Crystal; Space group; System; Functional; Remark; Result
PtAl; P213; free-standing 0.73 nm thick (100) film, 6 atomic layers, both faces Al/Pt-terminated and cut 0.92 Å above the next Al/Pt layer, with 4.2 H atoms/nm² adsorbed in an ordered layer on the top face; r2SCAN; this method missed its lab check on elements' work functions; work function (mean of the top and bottom faces) 4.79 eV
subsurface nitrogen occupying an interstitial position in Si-terminated IrSi(011); -; axes b < a < c, the most weakly bound atom of an adsorbed layer of 5.1 N atoms/nm² (4 per cell), with the others left on the surface, most stable site up to 2.15 Å deep; BEEF-vdW on rescaled rev-vdW-DF2 geometries; "the same calculation in rev-vdW-DF2 missed its lab check on pure metals; the layer reconstructs the surface, and other reconstructions may be lower; a whole plane shifted sideways, so it may depend on the slab's size; metastable, as a structure with another adatom moved lies lower; reference state: metastable, as a structure with two adatoms bonded lies lower"; energy relative to N on the surface 1.18 eV
Si22C22O33H66 model of organosilicate glass (SiCOH) with a methyl-to-silicon ratio of 1; -; reaction Si-CH3 + HBr → Si-Br + CH4 of one molecule with one Si-CH3 bond, at one 1.85 Å bond picked for a low product, with the attacked Si bonded to 2 O and 2 C, and the leaving C to 3 H and 1 Si at angles of 111°, 111° and 112° to the bond; r²SCAN+rVV10; "barely checked against measurements; the glass is a bond-switching model; probably about 0.2 eV too low, to judge by coupled cluster on molecules"; "transition-state energy (relative to the free gas and the empty glass) 1.05 eV; activation barrier (from the molecule's lowest state beside the bond) 1.37 eV"
pristine (100)-oriented Si0.5Ge0.5 surface with p(2×2)-ordered asymmetric dimers; -; one impact of a neutral 35 eV Ar atom, incident along the normal, aimed at a point 0.1 Å from the middle of the widest gap between the top atoms, on a line that passes 0.51 Å from Ge 2.9 Å below the top and 1.52 Å from Ge 4.3 Å below the top, slab at 0 K; r2SCAN; "not checked against measurements; not converged with the k-mesh; one trajectory, not a mean"; lasting energy change (of the relaxed slab and whatever left it, at rest, over the untouched slab and the free projectile) 4.49 eV